{"formula": "In6AsSb5", "sg": "P3m1", "xc": "PET-MAD-S 1.6 (machine-learned potential)", "shear modulus (Hill average) [GPa]": 21.72, "Young's modulus (Hill average) [GPa]": 56.18, "elastic constant C11 [GPa]": 78.79, "elastic constant C12 [GPa]": 29.93, "elastic constant C13 [GPa]": 26.21, "elastic constant C33 [GPa]": 85.57}
{"formula": "LaRbO2", "sg": "R-3m", "case": "S atom occupying an O lattice site, 1 out of 14", "xc": "DFT (PBE)", "lattice constant a [Å]": 3.794, "lattice constant c [Å]": 20.16, "mean distance from the doped site to its 3 nearest neighbours [Å]": 2.911, "change in volume per atom [%]": 3.929}